DFT results

At the r2SCAN+rVV10 level, In4NiCa [Cmcm] (no spin) shows a volumetric mass density of 7.02 g/cm3, a cohesive energy of 3.34 eV per atom and a total density of states (TDOS) at EF of 0.326 per eV per atom. According to r2SCAN+rVV10, Mg3SeS2 [Cc] has a volumetric mass density of 2.54 g/cm3, an energy above the convex hull of competing phases of 48 meV per atom and a cohesive energy of 3.95 eV per atom. According to HSE06, Hf2GaN [P63/mmc] has a volumetric mass density of 11.83 g/cm3 and an energy above the convex hull of competing phases of 26 meV per atom. According to r2SCAN+rVV10, HfMn2Se6 [P-3m1] has a volumetric mass density of 6.27 g/cm3, an energy above the convex hull of competing phases of 16 meV per atom, a cohesive energy of 4.27 eV per atom and a total density of states (TDOS) at EF of 0.19 per eV per atom. According to r2SCAN, Ga2GeSe [I-42d] has a volumetric mass density of 5.09 g/cm3, an energy above the convex hull of competing phases of -6 meV per atom and a cohesive energy of 3.37 eV per atom. According to r2SCAN+rVV10, In3AgSb2Te2 [P-4m2] has a volumetric mass density of 5.78 g/cm3, an energy above the convex hull of competing phases of 12 meV per atom and a cohesive energy of 2.95 eV per atom. At the r2SCAN level, Al3Rh2Sr [Cmcm] shows a volumetric mass density of 5.48 g/cm3, an energy above the convex hull of competing phases of 41 meV per atom, a cohesive energy of 4.73 eV per atom and a total density of states (TDOS) at EF of 0.36 per eV per atom. At the r2SCAN level, Y2Ir2Cu [Immm] shows a volumetric mass density of 10.66 g/cm3, an energy above the convex hull of competing phases of -9 meV per atom, a cohesive energy of 5.99 eV per atom and a total density of states (TDOS) at EF of 0.56 per eV per atom. At the r2SCAN level, Li2(BF4)F [C2/c] shows a volumetric mass density of 1.91 g/cm3, an energy above the convex hull of competing phases of 25 meV per atom and a cohesive energy of 4.83 eV per atom. According to r2SCAN, Si3As4 [P-43m] has a volumetric mass density of 4.22 g/cm3, an energy above the convex hull of competing phases of 68 meV per atom and a cohesive energy of 3.69 eV per atom. At the r2SCAN+rVV10 level, CdCs4As14 [P2_1/c] shows a volumetric mass density of 4.42 g/cm3, an energy above the convex hull of competing phases of -8 meV per atom and a cohesive energy of 2.88 eV per atom. At the r2SCAN+rVV10 level, TiPb3O6 [Cmc2_1] shows a volumetric mass density of 8.36 g/cm3, an energy above the convex hull of competing phases of 113 meV per atom and a cohesive energy of 4.90 eV per atom.